{"formula": "C₆H₁₄Se₅", "sg": "C2", "case": "external pressure of 3 GPa", "xc": "HSE06+D3", "remark": "doubtful", "harmonic average of the effective mass of holes over crystal directions [m₀]": 1.306}
{"formula": "SiP₂O₆F₂", "sg": "P-3", "xc": "HLE16", "remark": "doubtful", "harmonic average of the effective mass of holes over crystal directions [m₀]": 3.350}
{"formula": "CsIO3", "sg": "R3m", "xc": "r2SCAN", "harmonic average of the effective mass of holes over crystal directions [m₀]": 1.092}
{"formula": "GaAl7As8", "sg": "Pmm2", "xc": "PBEsol", "harmonic average of the effective mass of holes over crystal directions [m₀]": 0.210}
{"formula": "Be₂Cd₃SSe₄", "sg": "I-4m2", "case": "ε_biax = -3% in the (001) plane", "xc": "r2SCAN", "remark": "doubtful", "harmonic average of the effective mass of holes over crystal directions [m₀]": 0.338}
{"formula": "rubidium tantalum oxide RbTaO₃", "sg": "Pm-3m", "xc": "r2SCAN", "remark": "doubtful", "harmonic average of the effective mass of holes over crystal directions [m₀]": 1.454}
{"formula": "Zr₄O₄TeS₃", "sg": "I4mm", "xc": "LDA (VWN)", "harmonic average of the effective mass of holes over crystal directions [m₀]": 0.523}
{"formula": "B3 BeTe", "case": "ε_biax = +1.6% in the (111) plane", "xc": "PBEsol", "harmonic average of the effective mass of holes over crystal directions [m₀]": 0.286, "strain energy [meV per atom]": 4.857, "mean biaxial stress (tension positive) [GPa]": 2.150}